Calculations on cubic TmAu(110)/cubic CuBr(110) with r²SCAN+rVV10 (remark: this method failed a lab check: work of separation) yield a work of interfacial separation of 1.61 J/m2.

With r²SCAN+rVV10, we obtain for stannite-type Cu2CdSnTe4(001)/stannite-type Cu2CdGeTe4(001) a work of interfacial separation of 0.868 J/m2, a minimum distance across the interface d_min of 2.56 Å and an interfacial dipole of 0.0118 eV.

With r²SCAN+rVV10, we obtain for Fm-3m TiN(100) on Cmcm TiSi2(021) a work of interfacial separation of 1.50 J/m2, a minimum distance across the interface d_min of 1.87 Å and a contact potential V_c of -2.01 eV.

With r²SCAN+rVV10, we obtain for cubic GaP(111)B/tetragonal TeO2(110) a work of interfacial separation of 1.20 J/m2, a minimum distance across the interface d_min of 1.83 Å and an interfacial dipole of 0.784 eV.